Computed values

6-cation-layer rutile (P42/mnm) TiO2(110) slab in vacuum, p(2×1), clean surfaces, 2 Sc on Ti sites plus 1 O vacancy per 38 Å², dopants one cation layer below the surface by r2SCAN on r2SCAN+rVV10 geometries (remark: the same calculation in r2SCAN+rVV10 missed its lab check) -> segregation energy from the film's middle (negative if favorable) -0.196 eV per Sc